Calculated properties

crystal & method & result \\
\hline
SiCl2CH3 adsorbed on Co/Si-terminated CoSi(100) & rev-vdW-DF2 & minimum bond length from adsorbed-species silicon to surface cobalt 2.23 Å; minimum bond length from adsorbed-species chlorine to surface cobalt 2.41 Å; C-H bond length of the adsorbed species 1.10 Å; C-Si bond length of the adsorbed species 1.88 Å; longest intra-adsorbate Si-Cl bond length 2.27 Å \\
SiCl$_2$SiCl$_3$ on Co/Si-terminated CoSi$_2$(110) & rev-vdW-DF2 & minimum bond length from adsorbed-species silicon to surface cobalt 2.23 Å; minimum bond length from adsorbed-species chlorine to surface cobalt 2.46 Å; longest intra-adsorbate Cl-Si bond length 2.14 Å; adsorbate Si–Si bond length 2.38 Å \\